V4W4SnSi3 (P-43m) | DFT-PBE | volume per atom: 18.0 Å^3/atom
SiGe5N8 (Cc), -0.8% biaxial strain in the (001) plane | DFT-PBE | electron band mass: 0.31 m0
Hf2SiN4 (R3m) | DFT-PBE | formation enthalpy: -1.37 eV/atom
PdRu (P4/mmm) | DFT-PBE | bulk modulus B_0: 237 GPa